Computed values

Crystal, Symmetry, Theory, Result
Hf6FeAl2, P-62m, r2SCAN, shear modulus 65 GPa; Young's modulus 164 GPa
LuAg3Br6, "P2/c, monoclinic", r²SCAN+rVV10, computed band gap 1.9 eV